Calculated properties

Within r2SCAN+rVV10, H2O adsorbed on a full inhibitor layer of 3-hexyne (bound by hexyne → C6H9* + ½ H2; 3.3 per nm²) on bare Mo(110) (1.54 nm² cell) is found to have a shortest distance from the molecule's O to the surface's Mo of 2.25 Å, an elongation of the molecule's most stretched O-H bond on adsorption of 4 % and a net Bader charge of the adsorbed molecule of -0.06 e.